Calculated properties

amorphous gallium zinc oxide with an atomic Ga:Zn ratio of 2:1, Ga atom (bonded to 4 O; 3.08 Å from the defect) at interstitial H (charge -1; as H on metal; nearest metals Ga at 1.5 Å, Ga at 2.6 Å, Ga at 2.8 Å, Ga at 3.1 Å and Zn at 3.1 Å)
functional: HSE06 on r²SCAN geometries
remark: such values missed their lab check; a learned potential made the glass; usually not the lowest form at this charge; includes a lasting rearrangement of the glass
quadrupole coupling C_Q of ⁷¹Ga: -12.9 MHz

amorphous Ga-Zn oxide (Ga:Zn = 5:1), 12 non-hydroxyl O atoms (those within 4 Å of the defect) at interstitial H (charge +1; as a hydroxyl; nearest metals Ga at 2.4 Å, Ga at 2.4 Å, Ga at 2.8 Å, Ga at 3.0 Å and Ga at 3.1 Å)
functional: r²SCAN
remark: not checked against measurements; a learned potential made the glass; without the cell's charged background, about 0.2 eV higher per unit of positive charge
mean initial-state O 1s binding-energy shift (relative to the same atoms without the defect): 0.20 eV

amorphous In-Ga oxide (In:Ga = 1:5), Ga atom (with a share of the trapped electrons; neighbours O at 1.89, 1.92 and 2.09 Å; nearest metal In at 2.66 Å; 2.71 Å from the defect) at interstitial H (charge -1; as a hydroxyl; nearest metals Ga at 2.5 Å, In at 2.7 Å, Ga at 2.7 Å, Ga at 2.9 Å and Ga at 2.9 Å)
functional: LAK ΔSCF on r²SCAN geometries
remark: not checked against measurements; a learned potential made the glass; metals trap two of the electrons, and in HSE06 such forms are almost never as stable as charge +1; without the cell's charged background, about 0.2 eV higher per unit of positive charge
core-level Ga 2p binding-energy shift (relative to its element's mean in the defect-free film): -0.44 eV

Si(111) with a monolayer of Cl in on-top sites (one per top-layer Si), one impact of a neutral 25 eV Ar atom, incident along the normal, aimed at a point 0.1 Å from the highest Si atom, on a line that passes 0.10 Å from Cl 2.1 Å above the top and 0.10 Å from Si at the top, slab at 0 K, depths below the host's highest atom, negative above it
functional: r²SCAN molecular dynamics
remark: one trajectory, not a mean
distance from the projectile to its nearest atom (at 1.2 fs): 3.67 Å
distance from the projectile to its nearest atom (at 7.1 fs): 3.02 Å
distance from the projectile to its nearest atom (at 13 fs): 2.38 Å
distance from the projectile to its nearest atom (at 19.3 fs): 1.79 Å
distance from the projectile to its nearest atom (at 24.1 fs): 1.58 Å
distance from the projectile to its nearest atom (at 39.1 fs): 2.37 Å

H interstitial near the amorphous Al₂O₃/amorphous SiO₂ interface, 2.6 Å into the amorphous Al2O3 from interface 1, bonded to 1 O at charge +1, bonded to 2 Al at charge -1
functional: HSE06
remark: one site in one model; its depth differs with its charge
net spin moment (charge state -1): 0.00 μB
length of the H atom's shortest bond, to Al (charge state -1): 1.666 Å
intrinsic atomic orbital (IAO) charge of the H atom (charge state -1): -0.25 e

bare Rh(111), band of the rock of CH3 bonded to In (the 2nd highest in wavenumber of 3 such; one mode per cell) at the reacting site after the step InMe3 → InMe2* + Me*, 1.0 nm² cell
functional: r²SCAN+rVV10
remark: not checked against measurements; the product may have lower forms
infrared intensity (per cell, field normal to the surface): 0.0 km/mol

amorphous Si3N4 with 4.3 NH2 and 4.3 NH per nm², band of the umbrella of CH3 bonded to N (6 modes per cell) at the reacting site after the step N-H* + Hf(NMe2)4 → N-Hf(NMe2)3* + HNMe2, 1.2 nm² cell
functional: PBEsol
remark: not checked against measurements; one small patch, and a learned potential made the glass; the product may have lower forms; rough, from few k-points
infrared intensity (per cell, summed over both in-plane directions): 100 km/mol

Bi (R3̄m), decohesion between adjacent (112̄0) planes, A7 structure, with a stepped cut in a cell of 7.85 × 8.69 Å at 108°
functional: r²SCAN
remark: not checked against measurements; may depend on the slab's thickness
relaxed work of separation (both faces together, for the lowest structure found in r2SCAN): 0.845 J/m²